VMoP2 (P-3m1, trigonal)
functional: DFT (PBEsol)
Debye temperature Θ_D from the average sound velocity: 671.8 K

ScHfN2(110) surface (P4/mmm, tetragonal), film thickness 9.0 Å
functional: DFT (PBEsol)
remark: doubtful
electron work function: 2.23 eV

SrPt3Si2 (P6/mmm), In substituting for Si, 1 in 12
functional: DFT (PBEsol)
ΔE_sub: 0.59 eV

RuRh4 (C2/m, monoclinic), neutral missing rhodium atom, 30-atom host supercell
functional: HISS
DOS within ~0.4 eV of E_F: 0.808 states/eV per atom

Y4SnSbSeS (P2/m, monoclinic)
functional: HSE06 hybrid DFT
incompressibility: 69 GPa

MgCN2 (Pnma, orthorhombic)
functional: r2SCAN+rVV10
atomic volume: 10.4 Å³ per atom

LaAg8Te6 (R-3, rhombohedral)
functional: MACE-MPA-0 (machine-learned potential)
heat of formation: -0.34 eV/atom

Zr12PdIn3 (P4/mmm, tetragonal), titanium dopant on a zirconium site (site 3 of 5), 8.33% Ti doping
functional: BLYP
DOS within ~0.4 eV of E_F: 1.117 states/eV per atom

ordered In0.25Al0.75As (P3m1, trigonal), neutral aluminum-on-indium antisite defect, 32-site supercell, all Δμ = 0 relative to the elemental phases
functional: PBEsol+D3
remark: doubtful: it includes the strain energy of another functional's geometry
defect formation energy: -0.63 eV

VRuMo2O10 (P4, tetragonal), neutral missing molybdenum atom, 28-atom host supercell
functional: r2SCAN meta-GGA
DOS within ~0.4 eV of E_F: 0.160 states/eV per atom
spin polarisation near the Fermi level: 57.50 %
total spin magnetic moment of the cell: 1.997 μB
maximum spin magnetic moment on a single atom: 0.371 μB

HfZr2AuN (P4/mmm, tetragonal)
functional: MS2
DOS within ~0.4 eV of E_F: 0.622 states/eV per atom

CaNi2P4(010) surface (Fddd, orthorhombic), film thickness 11.5 Å
functional: HISS
calculated VBM–CBM gap: 0.00 eV

Ti6ZnTe2(10-10) surface (P-62m, hexagonal), film thickness 18.3 Å
functional: PET-MAD-S 1.6 (machine-learned potential)
surface energy γ: 1.38 J m⁻²

SrMgNiGa (R3m, rhombohedral)
functional: SevenNet-l3i5 (machine-learned potential)
heat of formation: -0.27 eV/atom

Ba2Sc2O5 (Cm, monoclinic)
functional: r2SCAN meta-GGA
calculated maximum gap around the Fermi energy: 3.223 eV
calculated HOMO-LUMO gap: 3.223 eV

Cs3K2RbS6 (Imm2, orthorhombic)
functional: PBEsol+D3(BJ)
electron band mass: 0.80 m_e